Calculated properties

According to r²SCAN, Na4(O2)3 (Cc) has a worst-axis ρ0λ of 553 ×10⁻¹⁶ Ω m² and a transport spin polarization Pt of -100 %.
According to r²SCAN, LaPd2Si3 (I4/mmm, No. 139) has a worst-axis ρ0λ of 36.4 ×10⁻¹⁶ Ω m².
According to r²SCAN, MoNiSi (Pnma) has a worst-axis ρ0λ of 37.7 ×10⁻¹⁶ Ω m².
At the r²SCAN level, Fe2Rh2Pt5 (Fmmm, No. 69) shows a worst-axis ρ0λ of 11.7 ×10⁻¹⁶ Ω m² and a transport spin polarization Pt of 34 %.